Q: What does PET-OMat-S (machine-learned potential) give for PtNiAl2 (P4/mmm, #123) (P4/mmm chemical order, 67% hetero-pairs)?
A: The total energy with respect to the Fm-3m-ordered phase is 28.62 meV per atom.

Task: estimate the MACE-MPA-0 (machine-learned potential) result for cesium sodium scandium chloride (P4/mmm, #123) (P4/mmm chemical order, 33% hetero-pairs).
Answer: total energy with respect to the Fm-3m-ordered phase 95.38 meV per atom